Computed values

According to r²SCAN+D3(BJ), a neutral Al interstitial in SrCaAl4O8 (space group Imm2) (42-atom cell) has a net μ_spin per cell of 1 μB and a highest spin moment of any atom of 0.072 μB.
According to DFT-LDA, Bi on the Ca site (Bi_Ca) (site 1 of 3) in breyite (calcium metasilicate) (space group No. 2) (1/6 substitution) has a net μ_spin per cell of 1 μB and a highest spin moment of any atom of 0.588 μB.
According to GGA-PBEsol, N on the O site (N_O) (site 1 of 3) in BaTiV₂O₈ (space group No. 12) (1/32 substitution) has a net μ_spin per cell of 1 μB and a highest spin moment of any atom of 0.540 μB.
At the r²SCAN+rVV10 level, a neutral Li-on-Cd antisite defect (Li_Cd) (site 3 of 3) in RbLiCd₃O₄ (space group No. 8) (supercell of 27 atoms) shows a net μ_spin per cell of 1 μB and a highest spin moment of any atom of 0.406 μB.
At the r²SCAN+D3(BJ)-ATM level, neutral F at an interstitial site (Fᵢ) in Al₄N₃P (space group No. 6) (supercell of 32 atoms) (remark: doubtful) shows a net μ_spin per cell of 0.333 μB and a highest spin moment of any atom of 0.062 μB.
At the DFT-LDA level, a neutral B vacancy in Ga4BP5 (space group R3m) (40-atom cell) (remark: doubtful: the moment doesn't fit the electron count, so bands are partly filled on this k-mesh) shows a net μ_spin per cell of 0.556 μB and a highest spin moment of any atom of 0.052 μB.
At the vdW-DF2 level, Cr on the Si site (Cr_Si) in orthorhombic copper zinc silicon selenide (1/4 substitution) shows a net μ_spin per cell of 2 μB and a highest spin moment of any atom of 2.593 μB.
According to AM05, Cu substituting for Zn (3-fold site) in MgZn2WO6 (space group R3) (1 in 8) has a net μ_spin per cell of 1 μB and a highest spin moment of any atom of 0.562 μB.